Calculations on TaMoPt$_{6}$ (Pmm2) with DFT-r2SCAN yield a reflectance trough wavelength of 550 nm and a reflectance at the dip minimum of 56 %.